DFT results

Within PET-MAD-S 1.6 (machine-learned potential), Hg5Se2Te3 [R3m] is found to have a ΔHf of -0.22 eV atom⁻¹.
ZnPt6Sc [P4/mmm] was studied in DFT-HSE06, where its ΔHf equals -0.84 eV atom⁻¹.
ZnHgCd2TeSe2S [Pm] was studied in DFT-r2SCAN, where its ΔHf equals -0.60 eV atom⁻¹.
Within PET-MAD-S 1.6 (machine-learned potential), Zn2MgS2Se [I-4m2] is found to have a ΔHf of -1.18 eV atom⁻¹.
Within optB88-vdW, BiNi4P3Te4 [P3m1] (remark: doubtful: it includes the strain energy of another functional's geometry) is found to have a ΔHf of -0.10 eV atom⁻¹.
Within MACE-MPA-0 (machine-learned potential), Sc6Ca2O [Fm-3m] is found to have a ΔHf of -0.45 eV atom⁻¹.
Cd5STe4 [Imm2] was studied in PET-OMAD-S (machine-learned potential), where its ΔHf equals -0.41 eV atom⁻¹.
Within DFT-r2SCAN, LaCuTe2 [Pmma] is found to have a ΔHf of -1.04 eV atom⁻¹.
Li3NaCl4 [Imm2] was studied in DFT-PBEsol, where its ΔHf equals -1.83 eV atom⁻¹.
Rb2LiBi [Cmcm] was studied in r2SCAN+SOC, where its ΔHf equals -0.54 eV atom⁻¹.
Within r2SCAN+SOC, Sn2SeTe [R-3m] (remark: doubtful: it includes the strain energy of another functional's geometry) is found to have a ΔHf of -0.32 eV atom⁻¹.
Bi4Te3O4 [Amm2] was studied in LAK (remark: doubtful: it includes the strain energy of another functional's geometry), where its ΔHf equals -0.73 eV atom⁻¹.
Within DFT-PBEsol, BeSnPAs [Cc] is found to have a ΔHf of -0.20 eV atom⁻¹.
Ga4In3PAs6 [Cm] was studied in DFT-PBEsol, where its ΔHf equals -0.26 eV atom⁻¹.
Within optB88-vdW, TiCuZnIn [F-43m] is found to have a ΔHf of -0.02 eV atom⁻¹.
Within BEEF-vdW, WHfSi [Pnma] is found to have a ΔHf of -0.61 eV atom⁻¹.